## aqueous [Fe(H3SiO4)2(H2O)4], octahedral, quintet, ligand bound by 2 O, protonated at O ×6; ligand, in any protonation state: silicate
B3LYP-D4/C-PCM with no outer waters results
oxygen–hydrogen bond length for the most positive hydrogen: 0.971 Å
zero-point vibrational energy: 513.2 kJ/mol
number of atoms coordinated to Fe: 6

## aqueous [MoO3(HPO4)]²⁻, tetrahedral, singlet, ligand bound by 1 phosphoryl O, protonated at phosphoryl O; ligand, in any protonation state: phosphate
B3LYP-D4/C-PCM with no outer waters results
oxygen–hydrogen bond length for the most positive hydrogen: 0.972 Å
zero-point vibrational energy: 93.6 kJ/mol
number of atoms coordinated to Mo: 4